RPBE on r²SCAN+rVV10 geometries gives a shorted capacitor of tetragonal (P4mm) PbTiO3 (001) between Rh(001) electrodes (16 cation planes thick, ending in TiO2 below and PbO above, fcc Rh strained to fit the film, abrupt single-domain model, polarized away from the top interface) (remark: not checked against measurements; carriers spilled into the film in r2SCAN+rVV10, so barriers and fields reflect a pinned band edge, not the interface) an out-of-plane electric field in the film (negative if it opposes the polarization) of -3.9 MV/cm.
HSE06 gives a germanium–hafnium defect pair (GeAl–HfAl) in aluminum nitride (AlN) (charge -1, spin 1/2, about Cs symmetry, nucleus: N with 4 Al at 1.89 to 1.91 Å, 3.5 Å from the atom with the most spin, mean of 2 alike) a net p spin on the atom (in its PAW sphere) of 0.006 electrons.
transition-state theory on RPBE//r²SCAN+rVV10 gives the etch step (*O)3SiCl + H2O(g) → (*O)2SiCl(OH) + *OH (H2O breaking the Si-O back bond) on OH-terminated SiO2(101) (α-cristobalite, single silanols, 4.9 OH nm⁻²) (1.63 nm² surface cell) (remark: r2SCAN+rVV10 missed its lab check on barriers; a higher saddle may lie on the way) a log10 of the rate constant of crossing the barrier in s⁻¹ (from the adsorbed state, 25 °C) of -18.1, a log10 of the rate constant of crossing the barrier in s⁻¹ (from the adsorbed state, 250 °C) of -4.9 and a log10 of the rate constant of crossing the barrier in s⁻¹ (from the adsorbed state, 600 °C) of 2.0.
r2SCAN gives a Zn atom (bonded to 4 O and 1 H; to 4 O without the defect; 2.13 Å from the defect) at an O vacancy holding one H (charge +1; as H on metal; the missing O was bonded to 2 In and 2 Zn; nearest metals Zn at 2.0 Å, In at 2.1 Å, Zn at 2.1 Å, In at 2.5 Å and Zn at 2.9 Å) in indium zinc oxide (amorphous, 1 In per 2 Zn) (remark: such values missed their lab check; a learned potential made the glass) a quadrupole coupling C_Q of ⁶⁷Zn of 31.2 MHz and a field-gradient asymmetry η of 0.30.
HSE06 on r²SCAN geometries gives a Ga atom (bonded to 4 O; 3.92 Å from the defect) at an O vacancy (charge 0; the missing O was bonded to 4 In; nearest metals In at 1.8 Å, In at 2.1 Å, In at 2.4 Å, In at 2.6 Å and In at 3.8 Å) in amorphous 3:1:1 indium-gallium-zinc oxide (remark: such values missed their lab check; a learned potential made the glass; the sign means little, as η is near 1) a quadrupole coupling C_Q of ⁷¹Ga of -23.6 MHz.
transition-state theory on RPBE with PBEsol's prefactor predicts that a single adatom of Ni at a step of type A (square microfacet) on Hf(0001) (remark: the same calculation in r2SCAN+rVV10 missed its lab check on barriers; the program warned about an electronic state; the slab's magnetism may be an artefact) has a rate per path of hopping on the terrace (25 °C) of 4.1e+07 s⁻¹, a rate per path of hopping on the terrace (100 °C) of 3.9e+08 s⁻¹, a rate per path of hopping on the terrace (250 °C) of 5.2e+09 s⁻¹ and a rate per path of hopping on the terrace (400 °C) of 2.1e+10 s⁻¹.
RPBE predicts that a single B atom adsorbed on Mo(100) (remark: the same calculation in r2SCAN+rVV10 missed its lab check on barriers) has a hopping diffusion barrier in the easiest direction of 1.715 eV.
r2SCAN predicts that an O vacancy with added H and F near the interface of amorphous SiO2 on amorphous InGaZnO4 (z = 1.6 Å into amorphous SiO2, with z = 0 at interface 1) (remark: one site in one model; not checked against measurements) has a binding energy (positive if bound) relative to a free H atom and a free F atom (charge 0 before and after) of 8.01 eV.
PBEsol predicts that nitrogen atoms inserted at random interstitial positions in cobalt monosilicide (CoSi) (P2_13) (concentration of 3.1 per 100 lattice sites, magnetic moments initialized parallel) has a root-mean-square displacement of the atoms from their lattice sites of 0.12 Å, a largest principal strain against the perfect crystal at equal volume (in any cell, uncertain by up to 2 points) of 0.7 %, a mean number of Si neighbors of an interstitial of 2 and a mean number of Co neighbors of an interstitial of 2.7.
LAK on r²SCAN geometries predicts that a Ga atom (bonded to 4 O; 3.36 Å from the defect) at interstitial H (charge +1; as a hydroxyl; nearest metals Zn at 2.5 Å, In at 2.7 Å, In at 2.8 Å, In at 2.8 Å and In at 3.4 Å) in amorphous In-Ga-Zn oxide (In:Ga:Zn = 10:1:1) (remark: such values missed their lab check; a learned potential made the glass) has a quadrupole coupling C_Q of ⁷¹Ga of 19.1 MHz.
LDA on r²SCAN+rVV10 geometries gives a free-standing (011) film of 8 cation layers cut from polar orthorhombic (Pca21) ZrO2 (polar axis c, 1×2 cell, with 3 × (OH⁻ added on the positive face and H⁺ added on the negative face) per 76 Å² cell) (remark: not checked against measurements; includes the effect of the field from its faces' net charge; the bare film is only metastable; it may have no barrier to the lower form; only metastable) an energy change from the bare film (per pair of charges put on the faces, taking up H2O, negative if favorable) of -2.630 eV.
PBEsol on HSE06 geometries gives N on O's site next to N on O's site in hexagonal La2O3 (P-3m1) (charge +2, spin 1, on the O site with 6 La at a mean 2.73 Å and the O site with 4 La at a mean 2.39 Å, about Cs symmetry, nucleus: N with 1 N at 1.26 Å and 6 La at 2.69 to 3.08 Å, part of the defect and with the most spin) an isotropic ¹⁴N hyperfine coupling a of 3.41 MHz, an axial ¹⁴N hyperfine coupling b (A∥ = a + 2b) of -9.28 MHz, a quadrupole coupling eQVzz/h of ¹⁴N of 0.08 MHz and a net spin on the atom (in its Voronoi cell) of 0.775 electrons.
PBEsol ΔSCF on HSE06 geometries predicts that a Si atom (bonded to 4 O at 1.56 to 1.87 Å; 1.6 Å from the defect's centre; 4.6 Å into the amorphous SiO2 from the interface) at an O vacancy (charge +2; 5.7 Å into the amorphous SiO2 from the interface) in a stack of o-Hf0.5Zr0.5O2(100)/a-SiO2 heterostructure (remark: atoms' shifts narrowly missed their lab check; one small model of the interface; the alloy is an ordered stand-in; includes a wider rearrangement of the stack; the frozen core made Si's shifts 12% too large in test molecules) has a core-level Si 2p binding-energy shift (relative to the mean line inside the amorphous SiO2 without the defect) of 1.55 eV, an initial-state part of the Si 2p shift (relative to the mean line inside the amorphous SiO2 without the defect) of 1.71 eV and a final-state (screening) part of the Si 2p shift (relative to the mean line inside the amorphous SiO2 without the defect) of -0.16 eV.
r²SCAN + T-matrix and Boltzmann transport predicts that germanium on the aluminum site (GeAl) in aluminum antimonide (AlSb) (net charge -1, off-centre Ge in the optimised geometry, akin to an interstitial with an adjacent vacancy, scattering by mobile carriers omitted) (remark: this method missed its lab check on dopants that give free carriers; the defect's scattering is probably a little low) has a threshold defect concentration (lowering the lattice thermal conductivity at 300 K by 10%) of 1.8e+18 cm⁻³ and a threshold defect concentration (lowering the lattice thermal conductivity at 300 K by 50%) of 2.6e+19 cm⁻³.
r²SCAN+rVV10 predicts that the band of the bend of GeH bonded to three Ge (8 modes per cell) at the reacting site after the step Ge-H* + MoO2Cl2 → Ge-MoO2Cl* + HCl on Ge(111) with 100% of its topmost atoms present as Ge–H (one H each) (cell area 1.2 nm²) (remark: the product may have lower forms) has a harmonic wavenumber of the band's lowest mode of 563 cm-1 and a harmonic wavenumber of the band's highest mode of 578 cm-1.
r2SCAN gives a magnesium–fluorine defect pair (Mg_{Si}–F_{i}) in 4H-silicon carbide (P6_3mc) (4H polytype, charge 0, Cs symmetry, local vibrational mode: the 4th highest of 6, mostly of atoms other than the defect's F and Mg, in a phonon gap) (remark: its lab check passed, but had no case like this) an isotope shift of the harmonic wavenumber (²⁶Mg in place of ²⁴Mg at the defect's Mg) of -1.0 cm-1.
optB88-vdW//rev-vdW-DF2 gives the reaction cyclo[CH2CH2CH2CH2CH2CH2]* → cyclo[CH2CH2CH2CH2CH2CH]* + H* on Ir(100) (remark: the same calculation in rev-vdW-DF2 missed its lab check) an activation barrier from the adsorbed reactant of 0.45 eV and an energy of the transition state relative to the gas-phase reactant of -0.37 eV.
HISS gives hydrogen interstitial (H_i) in amorphous In-W oxide with In:W = 5:1 (per-site values, averaged) (remark: a learned potential made the glass; not checked against measurements) an energy as a hydroxyl beside two trapped electrons less that as a hydride (charge -1) of -0.70 eV.
r²SCAN+rVV10 predicts that EtSH adsorbed on hydroxylated α-Al2O3(1-102), with 4.1 terminal OH and 4.1 bridging OH per nm² (coverage 0.82 per nm², reacted: split into C2H5S (on Al) and H (on O), 1 S-H bond opened) (remark: not checked against measurements; other products may be lower) has a reactive adsorption energy from the gas (negative if exothermic) of -1.25 eV.
DD-PBE0 on HSE06 geometries gives a sulfur–sulfur defect pair (SSi–SSi) in silicon (Si) (charge +1, spin 1/2, about D3d symmetry, nucleus: Si with 4 Si at 2.35 to 2.36 Å, 3.86 Å from the atom with the most spin, mean of 6 alike) (remark: probably depends on the cell's size; sensitive to the k-mesh) a net spin on the atom (in its Voronoi cell) of 0.006 electrons.
HISS predicts that a nitrogen interstitial defect (N_{i}) in ordered Hf0.5Zr0.5O2 (Pc) (net spin moment: 0 μB for charge +1, 1 μB for charge 0) (remark: a lower electronic state was found; one vibration describes it poorly; the carrier changes its orbital on the way; the host also self-traps holes; such barriers missed their lab check, and real ones can be far lower) has a classical capture barrier from the configuration-coordinate curves (hole capture at charge 0) of 0.32 eV and a Marcus capture barrier (hole capture at charge 0) of 0.00 eV.
PBEsol gives P42/nmc tetragonal Hf0.5Zr0.5O2 containing 3.12% calcium and 6.25% tantalum on the metal sites (zero stress, one Zr15Hf14Ta2CaO64 special quasirandom structure (SQS)) (remark: the same calculation in r2SCAN+rVV10 missed its lab check; the tetragonal cell is distorted, and is tetragonal only on average) an energy relative to the polar Pca21 phase of 38.4 meV per formula unit.
r²SCAN+rVV10 predicts that polar orthorhombic (Pca21) ZrO2 with Al on 6.25% of the cation sites, Si on 3.12% of the cation sites and compensating vacancies on 1.56% of the O sites (stress-free, one quasi-random Zr29Al2SiO63 cell, uniform polarization reversal with oxygen crossing the cation planes, through Pbcm) (remark: this method missed its lab check; the polar phase is strongly distorted; real films switch at far lower fields) has an intrinsic coercive field from the path's steepest slope (forward) of 13.9 MV/cm and an intrinsic coercive field from the path's steepest slope (backward) of 31.9 MV/cm.
ωB97M-V/C-PCM//B3LYP-D4 predicts that the aqueous cleavage of the Al-O bond of AlCl2(H2O)-OAl(OH)2(H2O) (a cluster model of Al2O3) by H2O2 (keeping its O-O bond) (3 further explicit waters, etchant at 1 mol/L, an alternative to the lowest path found, a path on which the metal first binds the new group) (remark: this method missed its lab check; the metal has fewer neighbors than in many solids, so may react far more easily than its film; the metal may hold too few waters; ωB97M-V's barriers on metals are below measured ones; forms with a further bridge, which can be much lower, were left out) has a Gibbs energy barrier at 25 °C (largest rise from the reactants or any minimum reached first) of 65.6 kJ/mol.